Simulation summary

When ordered BTa0.5Nb0.5O4 [I-4m2, No. 119] is calculated with HSEsol (remark: doubtful: it includes the strain energy of another functional's geometry), the energy of mixing from BNbO4 and BTaO4 in the I41/amd structure is -0.178 meV/atom.